ilmenite MgSnO3 by DFT-r2SCAN -> bulk modulus 162 GPa
SnGe (#187) by PET-OMat-S (machine-learned potential) -> lowest zone-center optical phonon frequency (negative if imaginary) 32.35 1/cm
InGa3NAs3 (#6), +3% biaxial strain in the (010) plane, other dimensions held by HSEsol -> computed bandgap 0.00 eV
BaMgAu2Ga2 (#164) by DFT-PBEsol -> lowest zone-center optical phonon frequency (negative if imaginary) 55.98 1/cm, phonon-limited basal-plane resistivity at room temperature 16.75 micro-ohm cm, electron-phonon coupling strength λ 0.561, electronic mean free path at room temperature 6.378 nm
ZnSiAs2 (#160), at 6 GPa by DFT-PBEsol -> density of electronic states g(E) within roughly 0.2 eV on either side of the Fermi level 0.148 states/eV per atom
InB3N4 (#8) by HISS (remark: doubtful) -> harmonic mean of the directional hole effective masses 0.901 m0
ZrAs2O6F2 (#164), at 8 GPa by HSE06+D3 -> mass density 4.722 g cm⁻³, mean nearest-neighbor separation 1.691 angstrom, min. F–1NN distance 1.710 angstrom, longest F bond length in the first coordination shell 1.710 angstrom
Al4NP2As (#8) by DFT-PBEsol -> heat of formation -0.60 eV per atom
Lu3ScB8 (#191), +2% biaxial strain in the (11-20) plane, other dimensions held by vdW-DF-cx -> density of electronic states g(E) within roughly 0.4 eV on either side of the Fermi level 0.301 states/eV per atom
Nb2SeS (#25) by DFT-r2SCAN -> mass density 7.320 g cm⁻³, mean nearest-neighbor separation 2.539 angstrom, mean nearest-neighbour (NN) distance of sulfur for a coordination number of 6 2.508 angstrom, mean nearest-neighbour (NN) distance of selenium for a coordination number of 6 2.678 angstrom
CuPt3 (Pmmm) by DFT-PBEsol -> bulk modulus 257 GPa
gamma-TaNO, -4.5% uniaxial strain along [001] by DFT-r2SCAN -> ε(0) 40.3
HfTi2N2 (Immm), at 2.5 GPa by DFT-PBEsol (remark: without LO-TO splitting) -> ω_max(Γ) 634 1/cm
SnGe5 (P3m1), at 4.5 GPa by DFT-PBEsol -> density of electronic states g(E) within roughly 0.2 eV on either side of the Fermi level 0.045 states/eV per atom
CaNbSbO6 (Cm) by r2SCANh -> computed bandgap 4.41 eV
La4Pt2Cu5Ag (Fmm2) by WC -> computed bandgap 0.00 eV